Calculated properties

Rh [Fm-3m], free-standing 1.71 nm thick (100) film, 9 atomic layers / PBEsol on rescaled r2SCAN geometries (remark: this method missed its lab check on elements' work functions) / work function: 5.21 eV
coherent epitaxial Pt film on W(100), 1 ML / r2SCAN+rVV10 (remark: the slab's magnetism may be an artefact) / work function: 5.52 eV / shortest distance from the first layer to substrate W: 2.65 Å / Bader charge per atom of the first layer: -0.76 e / magnitude of the top layer's Hirshfeld spin moment per atom: 0.01 μB / top layer's d-band centre relative to the Fermi level: -3.00 eV